First-principles data

## amorphous InGaO_x (In/Ga = 1/5), Ga atom (bonded to 5 O; 3.72 Å from the defect) at interstitial H (charge -1; as a hydroxyl; nearest metals Ga at 2.2 Å, Ga at 2.4 Å, In at 2.7 Å, In at 3.0 Å and Ga at 3.2 Å)
HSE06 on r2SCAN geometries results
remark: such values missed their lab check; a learned potential made the glass; metals trap two of the electrons, and in HSE06 such forms are almost never as stable as charge +1; includes a lasting rearrangement of the glass
⁷¹Ga quadrupole coupling constant (C_Q): 10.2 MHz

## Ga₂O₃ in the amorphous phase, Ga atom (bonded to 5 O; to 4 O without the defect; 3.64 Å from the defect) at an O vacancy (charge 0; the missing O was bonded to 3 Ga; nearest metals Ga at 1.4 Å, Ga at 1.7 Å, Ga at 2.3 Å, Ga at 3.3 Å and Ga at 3.4 Å)
DFT-r2SCAN results
remark: such values missed their lab check; a learned potential made the glass; includes a lasting rearrangement of the glass
⁷¹Ga quadrupole coupling constant (C_Q): -23.6 MHz
EFG asymmetry parameter η: 0.20

## amorphous mixed oxide of indium, gallium and zinc in the atomic proportions 1:2:1, Ga atom (bonded to 4 O; 2.75 Å from the defect) at interstitial H (charge -1; as H on metal; nearest metals Ga at 1.6 Å, Zn at 2.6 Å, Ga at 2.8 Å, Zn at 2.9 Å and In at 3.0 Å)
DFT-r2SCAN results
remark: such values missed their lab check; a learned potential made the glass; usually not the lowest form at this charge; includes a lasting rearrangement of the glass; the sign means little, as η is near 1
⁷¹Ga quadrupole coupling constant (C_Q): 19.3 MHz
EFG asymmetry parameter η: 0.98

## amorphous mixed oxide of indium, gallium and zinc in the atomic proportions 4:1:1, Ga atom (bonded to 5 O at 1.83 to 2.15 Å), defect-free, quenched sample 6
LAK on r2SCAN geometries results
remark: such values missed their lab check; a learned potential made the glass
⁷¹Ga quadrupole coupling constant (C_Q): -7.5 MHz

## amorphous Ga-Zn oxide (Ga:Zn = 2:1), Ga atom (bonded to 4 O; to 5 O without the defect; 3.47 Å from the defect) at interstitial H (charge +1; as a hydroxyl; nearest metals Zn at 2.4 Å, Zn at 2.5 Å, Ga at 2.6 Å, Zn at 2.7 Å and Ga at 3.0 Å)
LAK on r2SCAN geometries results
remark: such values missed their lab check; a learned potential made the glass; includes a lasting rearrangement of the glass
⁷¹Ga quadrupole coupling constant (C_Q): -8.4 MHz

## amorphous InGaO_x (In/Ga = 1/2), Ga atom (bonded to 5 O; to 4 O without the defect; 2.51 Å from the defect) at interstitial H (charge -1; as a hydroxyl; nearest metals Ga at 2.3 Å, Ga at 2.5 Å, In at 2.5 Å, Ga at 2.9 Å and In at 3.0 Å)
DFT-r2SCAN results
remark: such values missed their lab check; a learned potential made the glass; metals trap two of the electrons, and in HSE06 such forms are almost never as stable as charge +1; includes a lasting rearrangement of the glass
⁷¹Ga quadrupole coupling constant (C_Q): -18.3 MHz
EFG asymmetry parameter η: 0.76

## amorphous GaZnO_x (Ga/Zn = 5/1), Ga atom (bonded to 6 O at 1.93 to 2.25 Å), defect-free, quenched sample 6
r2SCAN with semicore states results
remark: such values missed their lab check; a learned potential made the glass
⁷¹Ga quadrupole coupling constant (C_Q): 14.5 MHz

## amorphous GaZnO_x (Ga/Zn = 1/1), Ga atom (bonded to 4 O; 2.50 Å from the defect) at interstitial H (charge -1; as a hydroxyl; nearest metals Zn at 2.4 Å, Ga at 2.5 Å, Ga at 2.6 Å, Zn at 2.6 Å and Ga at 2.9 Å)
LAK on r2SCAN geometries results
remark: such values missed their lab check; a learned potential made the glass; metals trap two of the electrons; the sign means little, as η is near 1
⁷¹Ga quadrupole coupling constant (C_Q): 18.3 MHz